Simulation summary

compound  symmetry  functional  remark  mixing enthalpy with respect to Fm-3m NaI and Fm-3m LiI [meV per atom]
Na3LiI4  Pm-3m, no. 221  rSCAN  doubtful: the cell and its end members may not have kept one structure  12.98